Q: What does r²SCAN+rVV10 give for bismuth-II?
A: The reflectance (450 nm) is 75 %, the reflectance (550 nm) is 79 %, the reflectance (633 nm) is 79 % and the reflectance (650 nm) is 78 %.